First-principles data

## intermetallic Ba2Ir2Al7In (P2/m, monoclinic)
PET-OMat-S (machine-learned potential) results
shear modulus (Hill average): 39.68 GPa
Young's modulus (Hill average): 96.07 GPa
highest zone-centre vibration of the computed cell: 453.7 cm⁻¹
energy of mixing from BaIrIn4 and BaIrAl4 in the Pmma structure: 63.10 meV/atom
Poisson's ratio (Hill average): 0.211
longitudinal speed of sound in a polycrystal: 4.268 km/s

## HfTi2GeO8 (Immm), (010) surface, 9.7 Å film
MACE-MPA-0 (machine-learned potential) results
surface energy: 0.83 J/m²

## intermetallic V4Cr (R-3m, rhombohedral), (10-11)-oriented surface, 13.8 Å film
LDA results
work function: 3.96 eV

## Co3NiSe7S (Cm)
r²SCAN results
remark: doubtful: it includes the strain energy of another functional's geometry
formation energy: -0.32 eV per atom

## intermetallic Ba2Au3 (R-3m, rhombohedral), (11-20)-oriented surface, 11.9 Å film
HSEsol results
remark: doubtful: it includes the strain energy of another functional's geometry
surface energy: 0.62 J/m²

## vanadium dioxide (VO2) (I41/amd, tetragonal)
PBEsol+DMFT results
largest lasting moment of a d shell in the paramagnet: 0.808 μB
largest instantaneous moment of a d shell: 1.581 μB
mass enhancement of the quasiparticles: 2.413

## rubidium lithium fluoride (RbLi2F3) (I4/mmm, tetragonal)
WC results
formation energy: -2.95 eV per atom

## zirconium molybdenum vanadium sulfide (ZrMo2VS8) (Pmm2, orthorhombic), Cl-for-S substitution (Cl(S)) (next to 2 Mo and 1 V), 1 in 16
rVV10 results
density of states within about 0.4 eV of the Fermi level: 0.482 states/eV per atom

## niobium platinum germanide (Nb4Pt5Ge5) (P1, triclinic), neutral Ge monovacancy (V(Ge)) (4-fold site), 28-atom cell, from the pure elements
r2SCAN+rVV10 results
formation energy: 4.37 eV

## hafnium germanate (HfGeO4) (P4/nbm, tetragonal), neutral Ge monovacancy (V(Ge)), 48-atom cell, from the pure elements
optB88-vdW results
remark: doubtful: it includes the strain energy of another functional's geometry
formation energy: 10.28 eV

## barium tantalum oxide (Ba5Ta4O15) (P-3m1, trigonal), Re-for-Ta substitution (Re(Ta)) (3-fold site), 1 in 4
r2SCAN+rVV10 results
remark: doubtful: it includes the strain energy of another functional's geometry
substitution energy: 5.73 eV

## Zr2TaGe2 (P4/mbm), (101) surface, 9.9 Å film
rVV10 results
work function: 3.99 eV